Computed values

| Formula | Space group | Theory | V/N [Å³/atom] |
|---|---|---|---|
| Ba2ZrPbO6 | P4/mmm | DFT (PBEsol) | 15.2 |